Simulation summary

ordered Sn$_{0.75}$Ge$_{0.25}$SSe [Pm, no. 6] | PET-OMat-S+D3(BJ) (machine-learned potential) (remark: without LO-TO splitting) | highest optical phonon frequency at Γ: 320 cm⁻¹
Cu4 Pd1 Pt5 [P4/mmm, no. 123] | MACE-MPA-0 (machine-learned potential) (remark: without LO-TO splitting) | highest optical phonon frequency at Γ: 199 cm⁻¹